DFT results

| formula | symmetry | case | functional | atomic volume [Å³ per atom] |
|---|---|---|---|---|
| PbSn4Se5 | I4/mmm | - | PET-OMat-S (machine-learned potential) | 28.3 |
| PbZnSSe | P3m1 | - | PET-OMat-S (machine-learned potential) | 28.6 |
| Ca2SbTaO6 | I4/m | at 4 GPa | DFT-PBE | 13.6 |
| Sc2GaN3 | P-3m1 | (0001) in-plane biaxial strain of -1.2% | PET-MAD-S 1.6 (machine-learned potential) | 10.4 |